DFT results

According to DFT (LDA), an antiparallel bilayer of MgCl2 on H-MoTe2 sliding from AbA BaC to AbA CbA stacking (atomic planes listed from the bottom, A/B/C for anions, layers strained to share one in-plane unit cell) (remark: not checked against measurements) has an interlayer τ<sub>max</sub> (sliding from AbA BaC) of 287 MPa.
At the HSE06 at r2SCAN's lattice level, the Al–N complex (Al<sub>Si</sub>–N<sub>Si</sub>) in silicon (charge state 0, C_3v symmetry) shows a N–Si separation averaged over 3 neighbours of the defect's nitrogen atom (64-site supercell, single-k-point sampling) of 1.974 Å and an Al–N bond length at the defect (64-site supercell, single k-point) of 2.132 Å.
At the HSE06 ΔSCF on r2SCAN geometries level, the Hf self-interstitial (Hf<sub>i</sub>) in monoclinic hafnia (charge 0, atom: O with 4 Hf at 2.10 to 2.19 Å, 2.1 Å from the defect) (remark: such values missed their lab check) shows an O 1s core-level shift relative to the same site in the perfect crystal of 0.42 eV and an O 1s BE shift referenced to the mean over O sites in the pristine host of 0.16 eV.
According to rev-vdW-DF2, tricarbonyl(1,3-cyclohexadiene)ruthenium adsorbed on bare Mo(110) (non-dissociative adsorption, θ = 0.89 nm⁻²) has a min. d(Ru–Mo), adsorbate Ru to surface Mo of 2.75 Å.
According to optB88-vdW//rev-vdW-DF2, bond cleavage in Mo(NH<sub>2</sub>)Cl<sub>2</sub>* yielding Mo(NH<sub>2</sub>)Cl* and Cl* on the Mo/N-terminated (001) facet of β-phase Mo<sub>2</sub>N (remark: the same calculation in rev-vdW-DF2 missed its lab check) has a forward barrier E<sub>a</sub>,fwd, referenced to the adsorbed reactant of 0.03 eV.
At the ωB97X-D3(BJ) level, gaseous AlCl2(hfac) (name: dichloro(hexafluoroacetylacetonato)aluminium) shows a zero point energy (ZPE) of 1.978 eV.
According to DFT-r2SCAN, the C–Mg complex (C<sub>Al</sub>–Mg<sub>Al</sub>) in corundum (aluminum oxide) (q = 0) (remark: such values missed their lab check) has an initial-state ΔBE(O 1s) vs. defect-free crystal (single atom at r = 0.9 Å from defect center) of 2.19 eV, an initial-state ΔBE(O 1s) vs. defect-free crystal (single atom at r = 1.9 Å from defect center) of 2.47 eV, an initial-state ΔBE(O 1s) vs. defect-free crystal (single atom at r = 2.0 Å from defect center) of -0.33 eV, an initial-state ΔBE(O 1s) vs. defect-free crystal (single atom at r = 2.2 Å from defect center) of -0.39 eV, an O 1s binding energy shift from the defect-free crystal in the initial-state approximation, for one atom 2.7 Å from the defect centre (lower value of 2 site types at this distance) of -0.24 eV and an initial-state O 1s core-level binding energy shift relative to the pristine crystal for an atom 2.7 Å from the defect center (higher value of 2 inequivalent site types at that distance) of 2.61 eV.
According to HSE06 on r2SCAN geometries, a Zn atom (bonded to 4 O at 1.99 to 2.04 Å) in amorphous oxide of Ga and Zn in the atomic ratio 2:1 (quenched structure 1, no defects) (remark: such values missed their lab check; a learned potential made the glass) has a ⁶⁷Zn quadrupolar coupling constant C_Q of -9.9 MHz.
According to rev-vdW-DF2 + harmonic transition-state theory, C diffusion into the Al-terminated RuAl(100) surface (C at 1.4 at./nm², from its strongest binding site on the surface to its strongest within 2.15 Å below it) (remark: not checked against measurements) has a log₁₀ rate constant (s⁻¹) at 200 °C of -3.5, a log₁₀ rate constant (s⁻¹) at 300 °C of -0.6 and a log₁₀ rate constant (s⁻¹) at 400 °C of 1.4.
At the B3LYP-D4/C-PCM level, the first intermediate in the aqueous cleavage of the Si-N bond of Si(NH2)(OH)2-NHSiH3 (a cluster model of silicon nitride) by acid hydrolysis with H3O⁺ (3 further explicit waters, etchant at 1 mol/L, associative path; at this point: adduct) shows a Si(central)–N(leaving) bond length of 1.738 Å.
At the B2GP-PLYP-D3(BJ)//ωB97X-D3(BJ) level, the gas-phase dissociative ionization e⁻ + WMe → W⁺ + CH3 + 2 e⁻ (remark: not checked against measurements) shows a minimum energy thermochemically required for the reaction at 0 K of 10.27 eV.
At the DFT-r2SCAN level, the cubic stacking band of 4 layers on (0001) in ruthenium (space group P6<sub>3</sub>/mmc) (both interfaces combined) (remark: not checked against measurements) shows a fault energy per unit area of 1347 mJ/m² and an unrelaxed fault energy of 1500 mJ/m².
At the HSE06-D3(BJ)//r2SCAN+rVV10 level, the reaction O-H* + GaCl3 → O-GaCl2* + HCl on amorphous SiO2 with 4.1 OH per nm² (1.45 nm² cell) (remark: r2SCAN+rVV10 missed its lab check on barriers; one patch of a glass that a learned potential made; the adsorbed and transition states count from slightly different forms of the surface; the reference surface relaxed to a lower form; the slab has a lower form) shows an activation energy from the adsorbed state of 0.89 eV.
According to r2SCAN+rVV10, a full inhibitor layer of phenol (bound by phenol → C6H5O* + H*, opening a bond of the surface) on NH<sub>2</sub>/NH-terminated amorphous Si<sub>3</sub>N<sub>4</sub> (4.3 NH<sub>2</sub>/nm², 4.3 NH/nm²) (in-plane cell area 1.16 nm², areal density of 1.7 molecules/nm²) (remark: one patch of a glass that a learned potential made; sensitive to the site; the slab has a lower form) has a highest occupied state of the slab referenced to the vacuum level of -4.84 eV and a slab CBM vs. vacuum of -1.23 eV.
At the transition-state theory on optB88-vdW//r2SCAN+rVV10 level, the reaction [C4H9S]* + Ru(tmm)(CO)3 → [C4H9S]Ru(tmm)(CO)2* + CO (Ru(tmm)(CO)3 = tricarbonyl(trimethylenemethane)ruthenium) at a full inhibitor layer of butanethiol (bound by BuSH → C4H9S* + ½ H2; 6.1 per nm²) on Co (0001), bare (1.47 nm² supercell, gas pressure 10 Pa) (remark: not checked against measurements; from a constrained structure, not a true saddle; the final products' energy is unknown; with estimated vibrations) shows a lg(r<sub>net</sub> / s⁻¹) per site, competing pathways excluded, T = 150 °C of -87.6, a lg(r<sub>net</sub> / s⁻¹) per site, competing pathways excluded, T = 250 °C of -71.1 and a lg(r<sub>net</sub> / s⁻¹) per site, competing pathways excluded, T = 350 °C of -59.9.
At the HSE06 on r2SCAN geometries level, an O atom (bonded to 2 In and 1 Ga at 1.89 to 2.16 Å) in amorphous oxide of In and Ga in the atomic ratio 2:1 (quenched structure 2, no defects) (remark: such values missed their lab check; a learned potential made the glass) shows a ¹⁷O C_Q of 5.16 MHz.